First-principles data

r²SCAN predicts that Pt(110)/β-Ga2O3(100) interface with Sn on the Ga site (1.89 × 10¹⁴ atoms per square centimeter) (remark: the reference site may not be converged; a lone dopant may differ; an idealized interface; this method failed its lab check on Si and Ge) has a segregation energy from bulk β-Ga2O3 of -1.65 eV.